ωB97X-D3(BJ) predicts that the protonolysis channel of the gas-phase MoBr4 + (CH3)3CNH2 reaction leading to Mo((CH3)3CNH)Br3 + HBr has a triplet-path activation entropy from the free reactants (298 K, 1 bar) of -165.5 J/(mol K) and a zero-point component of ΔH‡ for the S = 1 pathway vs. separated reactants of -12.7 kJ/mol.
ωB97M-V//ωB97X-D3(BJ) predicts that the gas-phase ligand exchange NbH2Cl3 + BH3 → NbH3Cl2 + BH2Cl (remark: not checked against measurements) has an enthalpy of reaction at 298 K of 24.3 kJ/mol, a reaction Gibbs energy ΔrG at 100 °C and 1 bar of 21.6 kJ/mol, a reaction Gibbs energy ΔrG at 200 °C and 1 bar of 20.5 kJ/mol, a reaction Gibbs energy ΔrG at 300 °C and 1 bar of 19.4 kJ/mol and a reaction Gibbs energy ΔrG at 400 °C and 1 bar of 18.3 kJ/mol.
HSE06 on r²SCAN geometries gives an In atom (neighbours O at 2.03, 2.14, 2.16, 2.23 and 2.24 Å; nearest metal Ga at 2.95 Å; 2.18 Å from the defect) at an O vacancy (charge +2; the missing O was bonded to 2 In and 1 Ga; nearest metals In at 2.2 Å, Ga at 2.8 Å, In at 3.0 Å, Zn at 3.2 Å and Ga at 3.3 Å) in amorphous 1:3:2 indium-gallium-zinc oxide (remark: such values missed their lab check, which had only other elements; a learned potential made the glass) a ¹¹⁵In NQCC (C_Q) of 398 MHz and a ηQ of 0.72.
r²SCAN+rVV10 predicts that substitutional As on the Te site (As(Te)) in cubic CdTe (remark: this charge state isn't settled) has a shortest As–Cd separation, defect charge 0 of 2.58 Å and an off-centre displacement of the As atom at charge 0 of 0.10 Å.
r²SCAN with semicore states predicts that an O atom (bonded to 3 Ga at 1.88 to 2.06 Å) in amorphous indium-gallium oxide (1:5 In:Ga) (defect-free, melt-quenched sample 5) (remark: such values missed their lab check; a learned potential made the glass) has a C_Q (e²qQ/h) of ¹⁷O of 3.00 MHz.
harmonic transition-state theory on RPBE//rev-vdW-DF2 predicts that the reaction Al(CH3CH(CH2)CH3)3* → Al(CH3CH(CH2)CH3)2* + CH3CH(CH2)CH3* on Al/Sc-terminated Al3Sc(111) precovered with 2.5 (Cp) per nm² (periodic surface cell of 2.03 square nanometres) (remark: the surface itself rearranges; any barrier to entering the layer is left out; may be too fast, as any rise to the separated fragments isn't counted) has a log10(sr) at 300 °C, with sr the reactive sticking coefficient without blocking by the layer of -28.7.
HSE06//r²SCAN+rVV10 predicts that diamond(100)-(2×1), with one H on each dimer atom, after replacing 7.9 H per nm² by Br (1.01 nm² cell) (remark: r2SCAN+rVV10 missed its lab check on level shifts) has a shift of the vacuum level from the unmodified surface, relative to the potential deep in the slab of 2.07 eV.
r²SCAN on HSE06 geometries predicts that substitutional Hg on the Sn site (Hg(Sn)) in rutile SnO2 (charge 0, spin 1, about D2h symmetry, nucleus: O with 3 Sn at 2.06 to 2.07 Å, 4.68 Å from the atom with the most spin, mean of 2 alike) has an e²qQ/h for ¹⁷O of 6.50 MHz and a site spin magnetisation (Voronoi-cell integration) of 0.029 electrons.
rev-vdW-DF2 predicts that the fragmentation of adsorbed CH2NCH into CH2 and HCN adspecies on Al-terminated Ni2Al3(10-11) (remark: not checked against measurements) has a ΔEr (each adsorbed species calculated separately) of -0.80 eV.
DFT (r2SCAN) predicts that an O atom (bonded to 1 Ga and 2 Zn; 3.72 Å from the defect) at interstitial H (charge -1; as a hydroxyl; nearest metals Ga at 2.5 Å, Zn at 2.6 Å, Zn at 2.6 Å, Zn at 2.9 Å and Ga at 2.9 Å) in amorphous 1:1:4 indium-gallium-zinc oxide (remark: such values missed their lab check; a learned potential made the glass; it may ionize in a larger cell; metals trap two of the electrons, and in HSE06 such forms are almost never as stable as charge +1) has a C_Q (e²qQ/h) of ¹⁷O of 4.24 MHz and a ηQ of 0.44.
RPBE//rev-vdW-DF2 predicts that Al–CH3CH(CH2)CH3 bond scission in adsorbed Al(CH3CH(CH2)CH3)2(EtCp) giving Al(CH3CH(CH2)CH3)(EtCp)* + CH3CH(CH2)CH3* on IrAl(110) with mixed Al/Ir termination (remark: an adsorbate's ring lies on the surface, and has nearly left its metal; only an estimate, as no saddle converged) has an activation energy from the adsorbed reactant of 0.45 eV.
r²SCAN on HSE06 geometries gives the complex formed by substitutional N on the P site and substitutional O on the P site (N(P)–O(P)) in zinc-blende InP (charge 0, spin 1/2, about Cs symmetry, nucleus: O with 3 In at 2.19 to 2.20 Å, part of the defect, 3.15 Å from the atom with the most spin) (remark: in a test radical the isotropic part was over 25% off the all-electron value) a ¹⁷O isotropic hyperfine coupling constant of -99.4 MHz and a ¹⁷O anisotropic hfi parameter (A∥ − a)/2 of -5.61 MHz.